Calculated properties

Calculations on Zr₂AuAl₂ (C2/m, monoclinic) with r²SCAN+SOC (remark: doubtful: it includes the strain energy of another functional's geometry) yield an E_form of -0.6 eV per atom.
With r2SCAN, we obtain for the sodium peroxide(100) surface (Immm, orthorhombic) (12.5 Å thick) a computed lowest direct bandgap of 2.330 eV.
Calculations on a Pt_{Ru} center in YRuIrB₂ (I4̄m2, tetragonal) (1/5 substitution) with r2SCAN yield a N(E) within ~0.4 eV of EF of 0.279 states/eV per atom.
With N12, we obtain for a V_{Zn}× center (4-fold site) in Ca₂Pt₄Zn₃Ga (P4̄m2, tetragonal) (supercell size: 30 atoms) a N(E) within ~0.4 eV of EF of 0.323 states/eV per atom.
Calculations on the Ag₂GaS₃(010) surface (Cc, monoclinic) (17.9 Å thick) with r²SCAN+D4 yield a work function Φ of 6.2 eV.
With r2SCAN, we obtain for Be₂GeSiAs₃P (P1, triclinic) a bulk modulus of 84 GPa.
Calculations on the ordered PbS₀.₇₅Se₀.₂₅(100) surface (P2₁/m, monoclinic) (7.9 Å thick) with LDA yield an IP of 4.8 eV.
Calculations on a V_{Hf}× center (site 2 of 2) in TiHf₂NbC₄ (P2/m, monoclinic) (32-atom cell, chemical potentials of the pure elements) with r²SCAN+SOC (remark: doubtful: it includes the strain energy of another functional's geometry) yield a ΔEf of 7.7 eV.
With r2SCAN, we obtain for PdAu6Al (Fmmm) a N(E) within ~0.4 eV of EF of 0.302 states/eV per atom.
Calculations on Ti₅GeSb₂ (I4/mcm, tetragonal) with PBEsol yield a N(E) within ~0.4 eV of EF of 0.875 states/eV per atom, a shear modulus (VRH average) of 68.28 GPa, an aggregate Young's modulus Y (VRH) of 174.9 GPa, a single-crystal elastic constant C11 of 254.7 GPa, a single-crystal elastic constant C12 of 98.96 GPa and a single-crystal elastic constant C13 of 67.49 GPa.
Calculations on Fe5Ge3 (Im-3m) with mBEEF (remark: doubtful: it includes the strain energy of another functional's geometry) yield an E_form of 0.0 eV per atom.
With r2SCAN, we obtain for a V_{W}× center in Ta₃W₂Mo₄ (P3̄m1, trigonal) (36-atom cell, chemical potentials of the pure elements) a ΔEf of 5.0 eV.